Calculated properties

Crystal	Space group	Theory	Calculated band-gap energy [eV]
CmPO4	P21/c	DFT-r2SCAN	4.57
cubic CoTeSe	P2_13, cubic	DFT-r2SCAN	0.00
orthorhombic K2Au(IO3)5	Cmc2_1, orthorhombic	DFT-HSE06	3.34
triclinic La8Si5ON14	P-1, triclinic	DFT-HSE06	3.40
trigonal Mn3SBr7	P3, trigonal	r²SCAN+U+rVV10	0.23
Ba3NiSb2O9	P63/mmc	DFT-HSE06	4.38
trigonal Th2AmO6	P-3m1, trigonal	DFT-HSE06	2.20
orthorhombic ScTi2	Cmcm, orthorhombic	DFT-r2SCAN	0.00